Relaxed structures from a DFT study of Si on Hf's site near the interface of HfO2/SiO2 on Si(001)

They can include metastable forms and reference structures, such as a clean host or a free molecule. Learned potentials proposed many of the starting structures, and made any amorphous part.

A periodic cell (H4Hf32O130Si123, charge -1, net moment 1 μB), relaxed in r2SCAN:
289
Lattice="10.8885 0 0 0 10.8885 0 1.0762 -0.3654 37.9438" pbc="T T T"
O 2.884 2.748 0.085
O 8.339 8.147 0.125
Si 9.473 9.317 0.205
Si 4.049 3.889 0.258
Si 2.014 7.067 0.326
Si 1.631 1.75 0.414
Si 4.124 9.391 0.397
Si 7.23 7.015 0.509
Si 7.563 1.853 0.581
Si 9.231 3.614 0.621
Si 0.261 8.188 1.49
Si 2.858 0.066 1.595
Si 5.697 2.82 1.624
Si 8.511 0.047 1.696
Si 3.039 5.492 1.687
Si 5.655 8.225 1.742
Si 8.342 5.424 1.792
Si 0.145 2.78 1.854
Si 4.301 1.406 2.954
Si 9.817 6.838 2.978
Si 1.548 9.553 2.974
Si 7.062 9.603 3.039
Si 6.947 4.135 3.142
Si 1.594 4.184 3.063
Si 4.357 6.824 3.111
Si 9.815 1.309 3.186
Si 5.654 0.057 4.366
Si 8.369 2.728 4.407
Si 2.957 2.759 4.358
Si 0.239 5.521 4.418
Si 2.927 8.21 4.358
Si 8.43 8.193 4.353
Si 0.284 -0.038 4.478
Si 5.66 5.491 4.514
Si 9.75 4.113 5.747
Si 4.302 9.564 5.738
Si 1.632 1.391 5.771
Si 7.007 1.39 5.765
Si 4.275 4.099 5.79
Si 1.592 6.869 5.768
Si 7.078 6.859 5.785
Si 9.76 9.517 5.786
Si 2.972 0.034 7.137
Si 8.381 0.018 7.089
Si 0.23 2.748 7.1
Si 5.659 2.747 7.118
Si 2.93 5.489 7.11
Si 8.41 5.466 7.135
Si 0.226 8.175 7.145
Si 5.677 8.211 7.109
Si 4.333 1.395 8.505
Si 9.733 1.382 8.453
Si 1.577 4.131 8.466
Si 7.018 4.1 8.479
Si 4.31 6.829 8.471
Si 9.759 6.822 8.516
Si 1.59 9.544 8.483
Si 7.044 9.564 8.479
Si 5.708 0.034 9.844
Si 11.07 -0.004 9.802
Si 8.363 2.722 9.827
Si 2.967 2.799 9.805
Si 5.661 5.462 9.836
Si 2.967 8.193 9.835
Si 8.38 8.191 9.848
Si 11.111 5.454 9.858
Si 1.577 1.395 11.05
Si 4.327 4.117 11.248
Si 9.698 4.096 11.175
Si 1.598 6.829 11.197
Si 7.003 6.829 11.2
Si 4.37 9.543 11.182
Si 9.717 9.549 11.241
Si 7.04 1.37 11.263
Si 2.979 0.097 12.373
Si 11.074 2.666 12.407
Si 8.352 5.471 12.547
Si 5.685 2.738 12.629
Si 2.974 5.52 12.585
Si 5.691 8.184 12.613
Si 11.116 8.181 12.552
Si 8.34 -0.032 12.67
Si 1.535 4.048 13.699
Si 1.68 9.614 13.719
Si 4.284 1.325 13.91
Si 9.795 1.334 13.902
Si 9.738 6.824 13.916
Si 7.025 4.128 14.001
Si 4.263 6.92 14.037
Si 7.012 9.487 14.136
Si 0.561 0.185 15.134
Si 2.622 2.517 15.052
Si 10.936 5.186 15.057
Si 8.734 2.974 15.164
Si 3.287 8.782 15.196
Si 5.099 10.408 15.212
Si 5.86 5.758 15.298
Si 8.241 7.848 15.445
O 1.572 1.385 15.604
O 9.845 4.088 15.679
O 7.059 6.768 15.766
H 0.826 5.812 16.151
O 3.041 3.318 16.411
O 8.172 2.192 16.495
O 11.189 10.244 16.538
H 5.372 -0.05 16.616
O 5.147 5.365 16.718
O 2.494 8.662 16.672
O 8.902 8.097 16.948
Si 1.277 9.362 17.505
O 6.436 3.464 17.934
Si 7.854 2.682 17.998
Si 2.566 3.383 17.952
O 10.011 5.916 18.016
O 1.046 3.986 18.083
Si 5.308 4.608 18.122
Si 9.782 7.513 18.185
O 11.226 8.241 18.206
O 9.197 3.47 18.502
O 2.625 1.909 18.594
O 3.808 4.205 18.635
Si 10.476 4.49 18.648
O 1.934 10.264 18.683
O 7.511 1.437 18.951
O 5.956 5.52 19.3
Si 2.022 0.753 19.526
O 9.02 7.771 19.631
O 11.408 1.245 19.933
O 6.65 10.053 20.014
O 10.697 4.71 20.231
Si 7.509 0.533 20.274
O 9.089 0.237 20.564
Si 6.371 5.146 20.822
O 2.893 0.567 20.875
Si 10.37 1.021 21.127
O 7.813 4.485 21.125
Si 9.192 7.988 21.23
Hf 5.973 8.764 21.324
O 5.241 4.13 21.44
O 6.375 6.63 21.505
O 6.994 1.242 21.629
O 3.211 5.735 21.673
O 10.349 8.945 21.65
Hf 9.71 4.449 21.849
O 4.108 8.204 21.852
O 10.035 2.41 21.966
O 9.308 6.562 22.064
O 7.841 8.546 22.058
O 2.795 3.116 22.161
Si 3.837 4.334 22.185
O 1.514 7.667 22.203
O 11.039 0.268 22.407
Si 2.986 7.166 22.375
O 5.368 10.251 22.572
Hf 3.09 1.026 22.778
O 11.277 4.816 23.199
Hf 0.679 9.218 23.182
Hf 7.583 6.634 23.33
O 2.577 9.941 23.301
Hf 6.533 0.838 23.516
O 4.835 1.91 23.591
O 1.567 1.807 23.787
O 3.798 4.561 23.848
O 6.457 4.989 23.759
O 8.388 1.942 24.019
O 8.852 4.876 23.991
O 5.869 7.62 23.992
Hf 10.42 1.481 24.056
O 3.346 7.19 24.053
Hf 4.411 9.191 24.142
Hf 1.811 3.814 24.228
O 11.488 7.818 24.723
Hf 10.437 6.047 24.768
O 8.758 7.471 24.766
O 10.684 10.544 24.822
Hf 5.028 5.905 24.925
O 6.162 10.142 24.876
Hf 7.482 3.599 24.975
O 3.656 0.311 25.139
O 10.971 3.03 25.326
O 6.537 1.658 25.536
O 1.365 5.467 25.532
Hf 4.495 2.178 25.735
O 5.586 4.001 25.864
O 2.681 2.998 25.962
Hf 2.206 7.301 26.058
O 3.763 8.749 26.067
O 6.703 6.27 26.221
O 8.52 9.855 26.412
O 3.795 5.951 26.489
Hf 6.75 -0.239 26.73
O 9.782 6.037 26.657
Hf 8.279 7.662 26.749
O 7.991 3.765 26.878
O 1.357 9.081 26.927
Hf 10.493 10.249 26.887
O 1.445 0.716 26.974
Hf 3.004 10.424 26.995
O 9.903 1.327 27.083
Hf 0.927 2.64 27.213
O 4.654 0.908 27.376
O 6.506 8.798 27.528
Hf 6.477 4.951 27.795
O 9.972 8.29 27.804
O 2.162 7.002 28.13
O 7.194 1.131 28.175
O 10.327 3.769 28.163
Hf 8.796 2.4 28.317
O 4.904 3.65 28.322
O 2.161 3.812 28.39
Hf 3.393 5.434 28.491
O 7.916 6.321 28.479
Hf 9.774 5.604 28.688
O 5.234 6.382 28.825
O 10.737 10.313 29.023
Hf 11.667 8.374 29.072
O 2.673 9.72 29.056
Hf 5.541 1.919 29.159
O 7.295 3.538 29.362
Hf 5.815 8.284 29.362
O 0.842 1.942 29.456
O 5.421 10.488 29.552
O 11.056 6.599 29.671
O 3.689 1.545 29.902
O 9.194 1.859 30.245
Hf 2.304 3.004 30.28
O 3.252 4.936 30.396
O 7.405 8.263 30.412
Hf 10.796 0.549 30.622
Hf 3.714 10.394 30.551
O 9.499 4.676 30.733
O 4.569 8.541 30.93
O 11.338 8.826 31.13
O 5.829 2.503 31.204
Hf 7.917 3.317 31.346
O 1.836 0.791 31.616
O 1.113 4.173 31.649
Si 10.56 4.862 31.957
O 7.103 5.005 32.047
Si 7.588 8.556 31.979
O 2.626 7.071 32.1
O 3.421 3.186 32.168
O 9.789 0.123 32.305
O 7.292 10.104 32.313
Si 10.671 8.019 32.383
O 9.05 8.091 32.36
Si 4.822 2.465 32.493
Hf 2.859 5.174 32.481
O 10.854 6.365 32.469
O 7.822 1.837 32.646
O 3.08 9.755 32.654
O 4.256 0.94 32.752
O 6.472 7.637 32.812
Si 8.326 0.34 32.935
Hf 4.058 7.965 32.943
Si 2.679 0.398 32.974
O 9.884 3.851 33.093
O 4.807 5.88 33.066
Si 6.446 5.968 33.13
O 5.437 3.203 33.805
O 11.095 8.678 33.818
O 1.942 0.757 34.323
O 2.273 5.245 34.358
O 8.215 0.119 34.545
O 7.256 5.808 34.515
Si 10.047 3.526 34.728
O 3.363 7.622 34.776
O 11.541 2.888 35.062
O 8.829 2.568 35.166
O 9.215 7.496 35.226
O 3.499 2.528 35.294
Si 10.7 8.172 35.325
Si 1.97 1.951 35.445
Si 5.122 2.798 35.378
O 9.696 4.956 35.395
Si 2.373 6.481 35.404
Si 8.509 6.07 35.529
Si 7.857 1.319 35.57
O 6.237 1.612 35.575
O 11.779 7.051 35.711
O 10.77 9.288 36.524
O 5.422 3.856 36.578
O 1.887 1.264 36.904
O 2.829 5.913 36.855
O 8.264 0.863 37.044
O 7.843 6.028 36.999
H 5.858 9.604 37.135
H 10.792 3.639 37.225
O 4.132 7.886 37.827

A periodic cell (H4Hf32O130Si123), relaxed in r2SCAN:
289
Lattice="10.8885 0 0 0 10.8885 0 1.0762 -0.3654 37.9438" pbc="T T T"
O 2.859 2.752 0.113
O 8.333 8.154 0.174
Si 9.474 9.309 0.244
Si 4.021 3.895 0.261
Si 1.977 7.087 0.346
Si 1.601 1.749 0.386
Si 4.107 9.404 0.391
Si 7.234 6.996 0.483
Si 7.518 1.837 0.569
Si 9.197 3.605 0.588
Si 0.245 8.192 1.538
Si 2.837 0.074 1.59
Si 5.671 2.822 1.631
Si 8.488 0.05 1.702
Si 3.009 5.496 1.689
Si 5.642 8.213 1.713
Si 0.113 2.78 1.831
Si 8.329 5.411 1.789
Si 4.277 1.406 2.954
Si 9.795 6.826 2.99
Si 1.539 9.565 2.989
Si 7.037 9.593 3.026
Si 6.932 4.133 3.141
Si 1.563 4.18 3.051
Si 4.34 6.826 3.098
Si 9.791 1.321 3.18
Si 5.633 0.051 4.364
Si 8.352 2.73 4.425
Si 2.932 2.762 4.359
Si 0.221 5.512 4.428
Si 2.918 8.212 4.368
Si 8.405 8.191 4.358
Si 0.261 -0.025 4.484
Si 5.643 5.493 4.513
Si 4.288 9.566 5.749
Si 1.61 1.398 5.778
Si 6.984 1.384 5.768
Si 4.254 4.103 5.787
Si 9.734 4.115 5.763
Si 1.575 6.867 5.77
Si 7.055 6.859 5.79
Si 9.738 9.521 5.785
Si 2.951 0.038 7.149
Si 8.362 0.017 7.104
Si 5.637 2.749 7.126
Si 0.213 2.75 7.122
Si 2.913 5.491 7.125
Si 5.661 8.212 7.127
Si 8.389 5.47 7.151
Si 0.207 8.178 7.152
Si 4.315 1.397 8.515
Si 9.716 1.38 8.469
Si 1.562 4.135 8.484
Si 6.998 4.101 8.49
Si 4.295 6.828 8.486
Si 9.743 6.826 8.528
Si 1.57 9.547 8.492
Si 7.028 9.565 8.497
Si 11.054 -0.005 9.825
Si 8.344 2.723 9.847
Si 2.953 2.8 9.83
Si 5.691 0.039 9.864
Si 5.646 5.462 9.858
Si 11.095 5.459 9.879
Si 2.948 8.195 9.853
Si 8.365 8.192 9.873
Si 1.561 1.395 11.071
Si 9.681 4.099 11.193
Si 1.581 6.834 11.217
Si 6.987 6.83 11.223
Si 4.352 9.549 11.198
Si 7.023 1.372 11.284
Si 4.313 4.119 11.271
Si 9.703 9.55 11.265
Si 2.963 0.099 12.403
Si 11.057 2.669 12.432
Si 2.958 5.525 12.608
Si 8.336 5.473 12.578
Si 5.675 8.191 12.636
Si 11.104 8.184 12.58
Si 8.323 -0.028 12.696
Si 5.671 2.74 12.658
Si 1.522 4.051 13.718
Si 1.665 9.617 13.746
Si 4.273 1.323 13.938
Si 9.781 1.335 13.925
Si 9.728 6.825 13.94
Si 7.009 4.129 14.031
Si 4.248 6.924 14.056
Si 6.996 9.492 14.162
Si 2.612 2.523 15.075
Si 10.93 5.19 15.084
Si 0.548 0.188 15.165
Si 8.722 2.972 15.193
Si 3.271 8.781 15.226
Si 5.087 10.41 15.248
Si 5.842 5.765 15.323
Si 8.232 7.853 15.47
O 1.558 1.392 15.617
O 9.836 4.089 15.687
O 7.048 6.772 15.77
H 0.829 5.816 16.169
O 3.036 3.339 16.415
O 8.167 2.183 16.513
H 5.361 -0.045 16.649
O 11.179 10.243 16.558
O 5.115 5.396 16.733
O 2.475 8.656 16.689
O 8.897 8.1 16.959
Si 1.264 9.361 17.535
O 6.439 3.503 17.899
Si 7.84 2.696 18.014
Si 2.565 3.389 17.964
O 10.008 5.913 18.004
O 1.042 3.983 18.082
Si 5.301 4.628 18.135
Si 9.77 7.505 18.203
O 11.211 8.241 18.225
O 9.194 3.472 18.503
O 2.645 1.903 18.572
O 3.805 4.213 18.645
Si 10.473 4.491 18.657
O 1.935 10.268 18.693
O 7.457 1.468 18.966
O 5.954 5.538 19.304
Si 2.036 0.765 19.527
O 8.993 7.751 19.634
O 11.426 1.28 19.912
O 6.658 10.053 20.001
O 10.699 4.726 20.231
Si 7.515 0.532 20.27
O 9.109 0.254 20.491
Si 6.379 5.156 20.825
O 2.91 0.579 20.868
Si 10.376 1.033 21.093
O 7.818 4.492 21.109
Si 9.18 7.984 21.233
Hf 5.979 8.774 21.325
O 5.257 4.13 21.435
O 6.379 6.634 21.517
O 7.035 1.216 21.645
O 10.351 8.941 21.609
O 3.23 5.74 21.672
O 10.031 2.414 21.944
Hf 9.709 4.457 21.852
O 4.119 8.209 21.85
O 9.297 6.563 22.068
O 7.842 8.555 22.067
O 2.812 3.13 22.164
Si 3.861 4.343 22.189
O 1.525 7.671 22.177
O 11.039 0.27 22.363
Si 2.995 7.172 22.371
O 5.378 10.252 22.577
Hf 3.104 1.022 22.78
Hf 0.677 9.22 23.146
O 11.278 4.838 23.172
Hf 7.577 6.626 23.343
O 2.575 9.944 23.289
Hf 6.554 0.831 23.532
O 4.859 1.915 23.576
O 1.565 1.806 23.752
O 3.821 4.57 23.849
O 6.457 4.98 23.79
Hf 10.419 1.496 24.016
O 8.392 1.962 24.012
O 8.855 4.872 23.991
O 3.344 7.201 24.05
O 5.87 7.612 24.018
Hf 4.412 9.195 24.143
Hf 1.816 3.821 24.183
O 11.473 7.819 24.696
O 10.65 10.538 24.748
Hf 10.439 6.034 24.777
O 8.758 7.458 24.773
O 6.154 10.144 24.892
Hf 7.49 3.596 24.998
Hf 5.027 5.908 24.952
O 3.674 0.311 25.11
O 10.975 3.062 25.273
O 6.549 1.662 25.538
O 1.379 5.472 25.502
Hf 4.505 2.181 25.702
O 2.694 3 25.898
O 5.583 3.997 25.927
Hf 2.184 7.32 26.033
O 3.75 8.768 26.067
O 6.709 6.251 26.246
O 8.499 9.876 26.379
O 3.775 5.995 26.498
O 9.815 6.045 26.685
Hf 8.287 7.659 26.744
Hf 6.732 -0.252 26.758
O 1.433 0.724 26.819
Hf 10.475 10.279 26.798
O 8.012 3.761 26.898
O 1.345 9.104 26.904
O 9.9 1.365 27.008
Hf 2.992 10.45 26.97
Hf 0.959 2.656 27.153
O 4.643 0.95 27.372
O 6.54 8.755 27.516
Hf 6.485 4.941 27.826
O 9.972 8.338 27.753
O 2.06 7.003 28.104
O 7.225 1.127 28.182
O 10.38 3.776 28.195
Hf 8.842 2.405 28.308
O 2.228 3.813 28.296
O 4.898 3.688 28.448
Hf 3.359 5.495 28.494
O 7.943 6.286 28.496
Hf 9.813 5.636 28.734
O 5.226 6.372 28.835
O 10.709 10.389 28.915
Hf 11.639 8.458 29.021
O 2.645 9.739 29.039
Hf 5.582 1.94 29.168
O 1.027 1.83 29.258
O 7.318 3.486 29.37
Hf 5.874 8.256 29.366
O 5.447 10.403 29.479
O 10.938 6.795 29.767
O 3.786 1.498 29.952
O 9.296 1.819 30.246
Hf 2.402 3.004 30.193
O 2.902 5.079 30.369
O 7.502 8.204 30.379
Hf 10.94 0.624 30.484
Hf 3.749 10.34 30.523
O 9.479 4.613 30.705
O 4.605 8.486 30.909
O 11.386 9.338 31.124
O 5.834 2.585 31.234
Hf 7.896 3.295 31.362
O 0.942 3.547 31.485
O 1.917 0.812 31.593
Si 10.567 4.471 31.905
Si 7.678 8.492 31.939
O 3.429 3.41 32.097
O 7.144 4.971 32.07
O 2.572 7.185 32.169
O 9.217 8.2 32.317
O 7.296 10.034 32.267
O 9.792 -0.107 32.402
Hf 2.357 5.27 32.427
Si 4.785 2.662 32.499
Si 10.469 9.21 32.45
O 7.841 1.733 32.593
O 11.261 5.73 32.555
O 3.269 9.841 32.639
O 4.271 1.146 32.843
O 6.643 7.6 32.814
Si 8.244 0.261 32.96
Si 2.776 0.463 32.953
O 9.739 3.571 33.032
O 4.855 5.966 33.024
Hf 4.109 7.909 32.951
Si 6.464 5.953 33.13
O 5.442 3.333 33.833
O 11.073 9.043 33.926
O 1.96 0.755 34.288
O 2.508 5.24 34.398
O 7.281 5.792 34.522
O 8.133 0.074 34.566
Si 9.997 3.44 34.682
O 3.486 7.678 34.838
O 11.511 2.854 35.02
O 8.796 2.512 35.226
O 9.286 7.495 35.193
O 3.478 2.556 35.308
O 9.717 4.914 35.275
Si 10.745 8.223 35.307
Si 1.963 1.945 35.406
Si 5.091 2.855 35.363
Si 2.48 6.516 35.374
Si 8.568 6.059 35.468
O 11.861 7.109 35.502
Si 7.781 1.294 35.587
O 6.183 1.638 35.56
O 5.4 3.874 36.602
O 10.81 9.257 36.583
O 1.867 1.268 36.88
O 2.757 5.965 36.886
O 7.944 6.001 36.964
O 8.167 0.812 37.064
H 5.825 9.613 37.122
H 10.757 3.645 37.196
O 4.1 7.902 37.867

A periodic cell (H4Hf32O130Si123), relaxed in r2SCAN:
289
Lattice="10.8885 0 0 0 10.8885 0 1.0762 -0.3654 37.9438" pbc="T T T"
O 2.871 2.733 0.125
O 8.322 8.119 0.13
Si 9.445 9.3 0.156
Si 4.053 3.857 0.252
Si 1.998 7.063 0.314
Si 1.609 1.742 0.419
Si 4.116 9.386 0.373
Si 7.543 1.813 0.516
Si 7.219 6.974 0.483
Si 9.214 3.596 0.573
Si 0.243 8.185 1.465
Si 2.848 0.052 1.584
Si 5.699 2.787 1.607
Si 8.5 0.032 1.665
Si 3.034 5.48 1.663
Si 5.647 8.207 1.712
Si 0.119 2.78 1.845
Si 8.34 5.398 1.776
Si 4.296 1.387 2.939
Si 1.584 4.179 3.041
Si 9.811 6.825 2.954
Si 1.535 9.539 2.956
Si 7.052 9.588 3.009
Si 6.947 4.109 3.122
Si 4.349 6.811 3.086
Si 9.796 1.298 3.163
Si 2.95 2.751 4.341
Si 2.92 8.197 4.348
Si 8.421 8.182 4.334
Si 5.649 0.04 4.353
Si 8.363 2.712 4.41
Si 0.235 5.515 4.405
Si 0.273 -0.043 4.462
Si 5.657 5.474 4.494
Si 9.75 4.107 5.737
Si 4.297 9.553 5.727
Si 1.623 1.385 5.755
Si 6.996 1.375 5.758
Si 4.268 4.092 5.773
Si 7.07 6.847 5.766
Si 1.585 6.86 5.759
Si 9.75 9.51 5.769
Si 2.966 0.029 7.13
Si 8.377 0.008 7.091
Si 0.229 2.743 7.1
Si 5.65 2.741 7.115
Si 2.926 5.483 7.109
Si 8.405 5.461 7.131
Si 0.219 8.172 7.14
Si 5.674 8.201 7.106
Si 4.327 1.389 8.501
Si 9.731 1.376 8.452
Si 1.575 4.126 8.467
Si 7.013 4.096 8.475
Si 4.309 6.822 8.47
Si 9.756 6.818 8.512
Si 1.584 9.542 8.477
Si 7.039 9.556 8.479
Si 5.705 0.033 9.849
Si 11.069 -0.008 9.81
Si 8.36 2.72 9.833
Si 2.967 2.795 9.816
Si 5.662 5.458 9.844
Si 2.963 8.192 9.839
Si 11.11 5.453 9.863
Si 8.378 8.187 9.857
Si 1.574 1.393 11.058
Si 9.695 4.098 11.18
Si 1.595 6.831 11.202
Si 7.002 6.827 11.21
Si 4.366 9.546 11.186
Si 9.716 9.547 11.25
Si 7.037 1.368 11.27
Si 4.328 4.115 11.256
Si 2.979 0.1 12.391
Si 11.07 2.667 12.418
Si 5.687 2.738 12.645
Si 2.975 5.523 12.593
Si 8.353 5.475 12.568
Si 5.691 8.189 12.625
Si 11.118 8.182 12.567
Si 8.338 -0.031 12.684
Si 1.534 4.053 13.701
Si 1.68 9.616 13.732
Si 4.287 1.326 13.928
Si 9.794 1.335 13.914
Si 9.742 6.83 13.936
Si 7.025 4.13 14.018
Si 4.264 6.922 14.044
Si 7.011 9.491 14.152
Si 2.624 2.529 15.061
Si 10.946 5.192 15.072
Si 0.565 0.19 15.15
Si 8.738 2.976 15.182
Si 3.286 8.78 15.211
Si 5.1 10.41 15.235
Si 5.86 5.766 15.312
Si 8.246 7.858 15.473
O 1.574 1.395 15.604
O 9.853 4.092 15.676
O 7.064 6.772 15.767
H 0.845 5.814 16.16
O 3.035 3.357 16.4
O 8.183 2.196 16.507
O 11.197 10.247 16.547
H 5.373 -0.049 16.637
O 5.132 5.392 16.722
O 2.49 8.654 16.675
O 8.9 8.112 16.97
Si 1.283 9.364 17.52
O 6.457 3.51 17.909
Si 7.861 2.707 18.009
Si 2.572 3.402 17.95
O 10.014 5.93 18.001
O 1.054 4.005 18.087
Si 5.313 4.632 18.128
Si 9.784 7.522 18.209
O 11.228 8.252 18.219
O 2.643 1.911 18.546
O 9.211 3.486 18.504
O 3.818 4.214 18.634
Si 10.484 4.512 18.657
O 1.959 10.27 18.677
O 7.491 1.47 18.956
O 5.954 5.553 19.297
Si 2.052 0.771 19.507
O 9.035 7.772 19.657
O 11.439 1.268 19.902
O 6.665 10.069 19.998
O 10.702 4.758 20.23
Si 7.532 0.545 20.266
O 9.122 0.251 20.506
O 2.94 0.599 20.84
Si 6.373 5.182 20.821
Si 10.394 1.036 21.09
O 7.818 4.53 21.114
Si 9.195 8.007 21.26
Hf 5.974 8.797 21.319
O 5.261 4.158 21.447
O 6.363 6.661 21.51
O 7.043 1.244 21.63
O 3.224 5.759 21.661
O 10.346 8.969 21.682
Hf 9.71 4.468 21.848
O 10.049 2.429 21.922
O 4.114 8.232 21.89
O 9.319 6.588 22.105
O 7.833 8.568 22.063
O 2.82 3.146 22.151
Si 3.858 4.367 22.192
O 1.516 7.682 22.237
O 11.07 0.294 22.369
Si 2.992 7.174 22.399
O 5.368 10.286 22.566
Hf 3.144 1.051 22.747
O 11.287 4.827 23.174
Hf 0.703 9.255 23.194
Hf 7.558 6.644 23.342
O 2.592 9.985 23.289
Hf 6.557 0.853 23.516
O 4.863 1.947 23.579
O 1.621 1.814 23.769
O 6.442 5.027 23.826
O 3.816 4.59 23.854
Hf 10.451 1.536 23.999
O 8.422 1.956 24.008
O 8.852 4.87 23.96
O 5.859 7.62 24.035
O 3.344 7.175 24.053
Hf 4.419 9.192 24.125
Hf 1.835 3.827 24.212
Hf 10.432 6.074 24.712
O 8.709 7.453 24.798
O 11.472 7.886 24.788
O 10.716 10.612 24.802
O 6.299 10.129 24.854
Hf 7.486 3.602 24.984
Hf 4.992 5.941 24.988
O 3.8 0.275 25.125
O 11.014 3.045 25.286
O 6.566 1.681 25.506
O 1.342 5.491 25.504
Hf 4.536 2.185 25.747
O 2.713 3.023 25.945
O 5.573 4.022 25.915
O 3.642 8.719 25.97
Hf 2.111 7.294 26.166
O 6.662 6.309 26.317
O 3.716 6.04 26.558
O 9.761 6.019 26.591
O 8.732 9.669 26.556
Hf 6.968 10.619 26.689
Hf 8.275 7.543 26.804
O 7.977 3.744 26.87
Hf 10.628 10.423 26.872
O 1.557 0.73 27.026
O 9.971 1.415 27.047
Hf 3.165 10.414 26.981
O 1.352 9.095 27.137
Hf 0.968 2.674 27.201
O 4.721 0.94 27.38
O 6.539 8.852 27.515
Hf 6.446 4.862 27.845
O 7.291 1.134 28.107
O 10.349 3.876 28.108
O 1.804 6.79 28.289
O 9.988 7.734 28.326
Hf 8.842 2.458 28.354
O 4.856 3.705 28.404
O 2.164 3.781 28.412
Hf 3.396 5.368 28.543
O 7.984 6.085 28.506
O 3.784 9.415 28.648
Hf 9.859 5.727 28.692
O 5.213 6.4 28.82
O 10.414 10.231 28.939
Hf 5.595 1.793 29.226
Hf 5.574 8.353 29.248
Hf 11.685 8.492 29.178
O 11.701 1.953 29.382
O 7.281 3.471 29.373
O 5.584 -0.118 29.843
O 3.637 1.541 29.873
O 1.695 10.067 30.084
O 9.242 1.959 30.267
Hf 2.28 2.966 30.331
O 7.21 8.224 30.324
O 3.144 4.96 30.431
Hf 10.914 0.505 30.537
Hf 3.666 10.402 30.509
O 9.617 4.823 30.692
O 11.057 7.933 30.977
O 4.555 8.617 31.006
O 5.852 2.528 31.241
Hf 7.915 3.257 31.369
O 1.107 4.128 31.72
O 1.734 1.154 31.776
Si 7.453 8.464 31.881
Si 10.537 4.727 32.028
O 9.806 -0.018 32.146
O 7.115 4.98 32.071
O 2.566 7.066 32.125
O 3.476 3.234 32.164
O 8.845 7.831 32.343
O 7.305 10.009 32.293
Si 10.442 7.694 32.446
Si 4.839 2.468 32.51
Hf 2.855 5.172 32.531
O 7.839 1.726 32.603
O 2.95 9.831 32.595
O 4.233 0.964 32.777
O 10.716 6.119 32.805
O 6.341 7.608 32.788
Si 8.367 0.227 32.851
Hf 3.979 8.021 32.926
Si 2.632 0.485 32.971
O 9.788 3.642 33.028
O 4.752 5.845 33.078
Si 6.389 5.947 33.115
O 10.933 8.576 33.736
O 5.461 3.179 33.835
O 1.96 0.693 34.396
O 2.244 5.224 34.401
O 8.281 0.045 34.485
O 7.17 5.803 34.528
Si 9.988 3.427 34.692
O 3.317 7.64 34.787
O 11.499 2.837 35.042
O 8.778 2.495 35.184
O 3.488 2.509 35.321
O 9.629 4.88 35.305
O 9.159 7.438 35.255
Si 10.631 8.135 35.29
Si 5.123 2.727 35.376
Si 2.339 6.488 35.4
Si 7.836 1.209 35.517
O 6.212 1.502 35.546
Si 1.951 1.928 35.45
Si 8.456 6.002 35.498
O 11.744 7.062 35.708
O 10.702 9.275 36.478
O 5.455 3.772 36.585
O 1.847 1.282 36.932
O 2.791 5.917 36.859
O 8.231 0.769 37.012
O 7.847 5.939 37
H 5.845 9.602 37.114
H 10.796 3.653 37.196
O 4.12 7.88 37.828
